{"formula": "Si4O5N2 on Si(001)", "case": "Si atom (bonded to 1 H at 1.50 Å, 3 O at 1.73 to 1.76 Å and 1 N at 1.82 Å; bonded to the added H; 3.1 Å into the amorphous Si4O5N2 from the interface) at interstitial H (charge -1; 4.2 Å into the amorphous Si4O5N2 from the interface) in a stack", "xc": "hybrid DFT (HSE06)", "remark": "one small model of the interface", "net charge on Si from ground-state IAO population analysis [e]": 1.48}
{"formula": "gaseous BFBr", "case": "name: bromofluoroboron", "xc": "B2GP-PLYP-D3(BJ)//ωB97X-D3(BJ)", "adiabatic ionization energy [eV]": 7.67}
{"formula": "hydroxylated monoclinic HfO2 (-111) facet with 2.3 terminal OH and 2.3 μ-OH groups per nm²", "case": "O atom (in C2H7HfO3; bonded to C and Hf, and to Hf of the surface; one of 2 alike) of the adsorbed product of the step O-Hf(OMe)3* + H2O → O-Hf(OH)(OMe)2* + MeOH (earlier: Hf(OMe)4 monomer binds at O-H and loses OMe as MeOH), adsorbate coverage of 0.76 per nm²", "xc": "PBEsol ΔSCF on r²SCAN+rVV10 geometries", "remark": "its lab check passed, but had no case like this; the product may have lower forms", "O 1s core-level binding energy (CLBE, from the surface's pre-adsorption vacuum level, aligned to one measured peak) [eV]": 537.02, "O 1s core-level shift with respect to the substrate line [eV]": 1.67}
{"formula": "a single Co adatom on monolayer WS2", "xc": "r²SCAN+rVV10", "remark": "this method missed its lab check on metal adatoms", "adsorption energy referenced to the isolated gas-phase atom (negative if bound) [eV]": -2.142}
{"formula": "low-k organosilicate glass (SiCOH) with a 1:3 CH3:Si ratio (Si30C10O55H30 supercell)", "case": "one HCl molecule, at the saddle point of the hop through one cell's limiting aperture, centered 1.13 Å from the closest atom of the undeformed glass, nearest contact H–O 1.73 Å", "xc": "r²SCAN+rVV10", "remark": "the glass is a bond-switching model; the top is approximate, as no saddle converged", "guest harm. vib. freq. (highest, glass fixed) [cm^-1]": 2560, "2nd highest harmonic vibrational wavenumber of the guest in the rigid glass [cm^-1]": 580, "3rd highest harmonic frequency of the guest (host atoms fixed) [cm^-1]": 440, "4th highest harmonic frequency from the guest-only partial Hessian [cm^-1]": 180, "5th highest harmonic frequency from the guest-only partial Hessian [cm^-1]": 90}
{"formula": "Br–I pair (neutral atoms, isolated)", "case": "lowest state found, referenced to the free atoms", "xc": "scalar-relativistic r²SCAN", "remark": "not checked against measurements", "potential energy of interaction with the atoms 0.3 Å apart [eV]": 10862.9, "potential energy of interaction with the atoms 0.35 Å apart [eV]": 7414.1, "potential energy of interaction with the atoms 0.4 Å apart [eV]": 5160.7, "potential energy of interaction with the atoms 0.45 Å apart [eV]": 3647.2, "potential energy of interaction with the atoms 0.5 Å apart [eV]": 2666.5, "potential energy of interaction with the atoms 0.6 Å apart [eV]": 1534.8}
{"formula": "the reaction COOH* → CO2* + H* on Ir(211)", "xc": "rev-vdW-DF2", "remark": "not checked against measurements", "reaction energy E_rxn, non-interacting separate adsorbates [eV]": -0.02}
{"formula": "a-InGaZnO4 obtained at a quenching rate of 3 K ps⁻¹", "case": "O atom (bonded to 2 Ga and 1 Zn at 1.85 to 2.07 Å), pristine, quenched model 8", "xc": "DFT (r2SCAN)", "remark": "such values missed their lab check; a learned potential made the glass; the sign means little, as η is near 1", "oxygen-17 quadrupolar coupling C_Q [MHz]": 2.55, "EFG tensor asymmetry": 0.90}
{"formula": "Co", "sg": "P63/mmc", "case": "cleavage fracture on a (0001) plane decorated with Al_Co substitutional defects, Γ_Al = 4.78 nm⁻² (1 per 4 primitive 2D cells), cell charge q = 0, cleaved between atomic planes spaced by 1.98 Å", "xc": "DFT-PBEsol", "remark": "not checked against measurements", "relaxed work of separation W_sep (both surfaces combined) [J/m2]": 4.65}
{"formula": "a-In–Ga–Zn–O with cation ratio In:Ga:Zn = 5:1:3", "case": "O atom (bonded to 3 In and 1 Zn at 2.01 to 2.32 Å), pristine, quenched model 2", "xc": "r²SCAN with semicore states", "remark": "such values missed their lab check; a learned potential made the glass", "oxygen-17 quadrupolar coupling C_Q [MHz]": -1.28}
{"formula": "the reaction CHCHO* + O* → CHCO* + OH* on Rh(211)", "xc": "r²SCAN+rVV10//rev-vdW-DF2", "remark": "not checked against measurements; the slab's lower magnetic state isn't used", "reaction energy E_rxn, non-interacting separate adsorbates [eV]": -0.96}
{"formula": "hydroxylated rutile SnO2(110), with 4.7 terminal OH and 4.7 bridging OH per nm²", "case": "reaction (O)2Sn(NMe2)2* + H2O → (O)2Sn(NMe2)(OH)* + HNMe2 (co-reactant's ligand exchange; following O-H* + Sn(NMe2)4 → O-Sn(NMe2)3* + HNMe2 and then O-H* + O-Sn(NMe2)3* → (O)2Sn(NMe2)2* + HNMe2; the grafted Sn is bonded to two O of the surface), 1.29 nm² cell", "xc": "r²SCAN+rVV10", "remark": "sensitive to the slab's thickness; the starting fragment isn't quite the equation's", "TS distance between the H and N atoms that become bonded [angstrom]": 1.37, "TS distance between the Sn and O atoms that become bonded [angstrom]": 2.24, "TS bond length of the O–H bond that is cleaved [angstrom]": 1.17, "TS bond length of the Sn–N bond that is cleaved [angstrom]": 2.14, "lower bound on the imaginary mode frequency at the first-order saddle point [cm^-1]": 906}
{"formula": "Hf-doped InGaZnO4 (R3m, 6.25% of Ga sites, 7.7×10²⁰ cm⁻³)", "case": "crystal with separate Ga and Zn layers, neutral dopants in a periodic supercell, undoped r2SCAN lattice parameters, without SOC", "xc": "TASK on r²SCAN geometries", "remark": "not checked against measurements", "center of gravity of the hafnium d level in the conduction band referenced to the valence band maximum [eV]": 6.19, "energy above the valence band edge of the bottom of the conduction-band Hf d level [eV]": 6.01, "upper edge of the Hf d level in the conduction band relative to the VBM [eV]": 6.43, "electron filling of the hafnium d level resonant with the conduction band [%]": 0.0, "percentage hafnium character of the resonant Hf d level in the conduction band [%]": 44}
{"formula": "third transition state in the aqueous cleavage of the Hf-O bond of Hf(OH)3-OAl(OH)2(H2O) (a cluster model of doped or mixed HfO2) by H2O2 (keeping its O-O bond)", "case": "3 further explicit waters, etchant at 1 mol/L, a path on which the metal first binds the new group; at this point: Hf-O forms and 3 H transfers", "xc": "B3LYP-D4/C-PCM", "Hf–O distance to the leaving group [angstrom]": 2.227, "modulus of the imaginary frequency ω_i [cm^-1]": 763, "interatomic distance r(Hf-O) for the developing bond [angstrom]": 2.104, "angle of the bond being formed to the leaving-group bond [deg]": 95}
{"formula": "Cu", "sg": "Fm-3m", "case": "cleavage fracture on a (111) plane decorated with Re_Cu substitutional defects, Γ_Re = 4.52 nm⁻² (1 per 4 primitive 2D cells), cell charge q = 0, cleaved between atomic planes spaced by 2.06 Å", "xc": "r²SCAN+rVV10 on r²SCAN geometries", "remark": "not checked against measurements", "relaxed work of separation W_sep (both surfaces combined) [J/m2]": 4.03}
{"formula": "gaseous SnH3I", "case": "name: trihydridoiodotin", "xc": "ωB97M-V//ωB97X-D3(BJ)", "remark": "not checked against measurements", "vertical ionisation energy (VIE) [eV]": 9.45, "adiabatic ionization energy [eV]": 9.10, "EA_adiab [eV]": 0.92}